DFT results

β-Si<sub>3</sub>N<sub>4</sub>(0001) (NH<sub>2</sub>: 6.0 nm⁻², NH: 6.0 nm⁻²), band of the C-H stretch of CH3 bonded to O (mixed with the antisymmetric C-H stretch of CH3 bonded to O; one mode per cell) at the reacting site after the step N-H* + Hf(OMe)4 → N-Hf(OMe)3* + MeOH, 1.5 nm² supercell
functional: rev-vdW-DF2
remark: not checked against measurements; the product may have lower forms
absolute IR intensity A per cell (E-field perpendicular to the surface): 63 km/mol

clean Si(001)-2×1, band of the Si-H stretch of SiH bonded to two Cl and Ge (one mode per cell) at the reacting site after the step SiH2Cl2(g) → SiHCl2* + H* (at the two atoms of one dimer (bare Ge and bare Ge)), 2.4 nm² cell
functional: DFT-PBEsol
remark: not checked against measurements; the product may have lower forms; rough, from few k-points
in-plane infrared intensity I<sub>x</sub> + I<sub>y</sub> per cell: 160 km/mol

hydroxylated α-cristobalite SiO<sub>2</sub>(101) (single silanols, 4.9 OH/nm²), band of the antisymmetric C-H stretch of CH3 bonded to N (the higher in wavenumber of 2 such; one mode per cell) at the reacting site after the step O-Hf(C5H5)(NMe2)2* → O-HfH(C5H5)(NMe2)* + MeN=CH2 (earlier: HfCp(NMe2)3 binds at O-H and loses NMe2 as HNMe2), 1.6 nm² supercell
functional: r2SCAN+rVV10
remark: not checked against measurements; the product may have lower forms
absolute IR intensity A per cell (E-field perpendicular to the surface): 9.6 km/mol

hydroxylated m-HfO<sub>2</sub>(-111) with 2.3 terminal and 2.3 bridging OH groups per nm², band of the Zn-O stretch of O bonded to two Hf and Zn (mixed with the motion of the slab's own bonds; 2 modes per cell) at the reacting site after the step O-H* + ZnEt2 → O-ZnEt* + C2H6, 1.3 nm² supercell
functional: rev-vdW-DF2
remark: not checked against measurements; the product may have lower forms; less sure, as it couples to atoms that were held
absolute IR intensity A per cell (E-field perpendicular to the surface): 51 km/mol

α-Al<sub>2</sub>O<sub>3</sub>(0001) (hydroxylated, bridging OH: 15.3 nm⁻²), band of the O-H stretch of hydrogen-bonded OH bonded to two Al (the highest in wavenumber of 4 such; one mode per cell) at the reacting site before the step O-H* + O-MoF5* → (O)2MoF4* + HF (earlier: MoF6 binds at O-H and loses F as HF), 1.4 nm² supercell
functional: rev-vdW-DF2
remark: not checked against measurements
absolute IR intensity A per cell (E-field perpendicular to the surface): 71 km/mol